4H-SiC, nearest-neighbor B_C–Hᵢ pair, 4H polytype, charge -1, spin 1/2, on the quasi-cubic site of C, about Cs symmetry, nucleus: Si with 1 H at 1.68 Å, 3 C at 1.87 to 1.90 Å and 1 B at 1.98 Å, 1.68 Å from the atom with the most spin by PBEsol on HSE06 geometries (remark: this charge is never the stable one) → Voronoi atomic spin population ρ 0.037 electrons
diamond cubic Si (Fd-3m), interstitial H, charge 0, spin 1/2, about D3d symmetry, nucleus: Si with 4 Si at 2.35 to 2.36 Å, 4.46 Å from the atom with the most spin, mean of 6 alike by HSE06 (remark: this charge is never the stable one; probably depends on the cell's size) → Voronoi atomic spin population ρ 0.003 electrons, s-orbital spin population in the atom's PAW sphere 0.001 electrons
monoclinic HfO₂, Fe_Hf defect, charge +1, spin 5/2, about C1 symmetry, nucleus: Hf with 7 O at 2.04 to 2.25 Å, 3.13 Å from the atom with the most spin by PBEsol on HSE06 geometries (remark: not a gapped ground state in this method) → Voronoi atomic spin population ρ 0.002 electrons
β-Si₃N₄, nearest-neighbor Ti_Si–Hᵢ pair, charge 0, spin 1/2, about Cs symmetry, nucleus: Si with 4 N at 1.69 to 1.76 Å, 2.96 Å from the atom with the most spin, mean of 2 alike by r2SCAN on HSE06 geometries → Voronoi atomic spin population ρ 0.012 electrons